First-principles data

We ran SG4 on titanium at the ruthenium position in ruthenium monohydride (RuH) (Fm-3m, No. 225) (1 of 16 replaced) and found that its substitutional energy is -2.32 eV.
We ran MGGAC on MgCu2-type YbFe$_2$ (remark: 4f moments left out) and found that its mean density of states in a window of roughly ±0.4 eV centred on E$_F$ is 1.032 states/eV per atom, its near-E$_F$ spin polarization is -64.55 % and its largest on-site spin moment is 2.462 Bohr magnetons.
We ran revTPSS on the (100) face of stishovite (silica) (10.5-Å-thick slab) and found that its CBM depth below vacuum is 3.60 eV. In experiments on SiO2 (amorphous), the electron affinity is 0.9 eV (300 K, approximate).
When Sr$_2$Pt$_2$SbAs$_3$ (Amm2, No. 38) is calculated with PET-OMat-S (machine-learned potential), the V/N is 24.0 Å^3/atom.